r2SCAN+SOC gives a sodium-on-zirconium substitution (Na_Zr) in ordered Zr₀.₅Ti₀.₅Au₃ [C2/m] (1 in 4) a density of states within about 0.4 eV of the Fermi level of 0.572 states/eV per atom.
HSE06 hybrid DFT gives a neutral W vacancy (next to 6 Al, 4 Pt and 2 W) in WPtAl [I-4m2] (24-atom cell) a density of states within about 0.4 eV of the Fermi level of 0.397 states/eV per atom.
SOGGA predicts that Fe substituting for Mn in V2MoMn [P4/mmm] (1 in 8) has a density of states within about 0.4 eV of the Fermi level of 0.644 states/eV per atom.
DFT (PBEsol) predicts that a lanthanum-on-titanium substitution (La_Ti) (15-fold site) in Ti₅Sn₃ [P6₃/mcm] (1 in 20) has a density of states within about 0.4 eV of the Fermi level of 0.922 states/eV per atom.
r2SCAN meta-GGA predicts that a ruthenium-on-iridium substitution (Ru_Ir) (site 1 of 2) in Sc₄Ir₃Ni [I4/mmm] (1 in 12) has a density of states within about 0.4 eV of the Fermi level of 0.395 states/eV per atom.
MVS predicts that a neutral silicon vacancy (V_Si) (site 3 of 3) in Si₃CGe₂ [Cm] (36-atom cell) has a density of states within about 0.4 eV of the Fermi level of 0.157 states/eV per atom.
HSEsol gives Ti₂Mo₂C₃ [R-3m] a density of states within about 0.4 eV of the Fermi level of 0.243 states/eV per atom.
r2SCAN meta-GGA predicts that a neutral platinum vacancy (V_Pt) in Mg₂PtPd [Cmmm] (32-atom cell) has a density of states within about 0.4 eV of the Fermi level of 0.255 states/eV per atom.
r2SCAN meta-GGA gives Ge substituting for Al (next to 6 Ag and 4 Al) in YAg7Al5 [C2] (1 in 10) a density of states within about 0.4 eV of the Fermi level of 0.284 states/eV per atom.
r2SCAN meta-GGA gives Sc₄PtAu₂Zn [R-3m] a density of states within about 0.4 eV of the Fermi level of 0.637 states/eV per atom.
DFT (PBEsol) predicts that a neutral Cu-on-Te antisite (next to 3 Cu and 1 W) in Cu6NbWTe8 [P-4m2] (32-atom cell) has a density of states within about 0.4 eV of the Fermi level of 0.275 states/eV per atom.
HSE06 hybrid DFT predicts that Ti₂TaAl₉ [P-1] has a density of states within about 0.4 eV of the Fermi level of 0.264 states/eV per atom.